Calculated properties

| Compound | Case | Functional | Remark | Lower limit of log10 of the uptake rate on bare Si over that on Si2N2O (600 °C) | Upper limit of log10 of the uptake rate on bare Si over that on Si2N2O (600 °C) |
|---|---|---|---|---|---|
| bare Si(100), with buckled dimers (p(2×2)) versus amorphous Si2N2O with 1.7 NH2, 3.4 OH and 3.4 NH per nm² | initial uptake of methylsilane with no inhibitor, precursor at 10 Pa | transition-state theory on r²SCAN+rVV10 (no better than guessing on published processes) | this method missed its lab check on sticking probabilities; first steps on ideal surfaces, not a film's selectivity; one patch of a glass that a learned potential made; the limits are for a further step that takes 1 s or no time; the slab has a lower form; this approach missed its lab check on selectivity; uptake on bare Si may be too low | 6.3 | 7.3 |